Compound & System & Method & Remark & Minimum principal value of the onsite force-constant tensor Φ$_{ii}$ of the nitrogen atom [eV/Å²] & on-site force constant of N along the intermediate principal axis [eV/Å²] & on-site force constant of N along the stiffest direction [eV/Å²] \\
\hline
GaN & - & r2SCAN & - & 19.4 & 19.4 & 19.5 \\
MgO & N$_\text{O}$, q = +1, spin state 2S = 2 & PBEsol & sensitive to a small gap between the defect's levels; one k-point may split these falsely by several percent & 8.0 & 8.8 & 10.7 \\